(010)-oriented orthorhombic magnesium silicon nitride surface (Pna2<sub>1</sub>, No. 33), film 6.5 angstroms in thickness / PBE0@PBE / ionization potential: 6.71 eV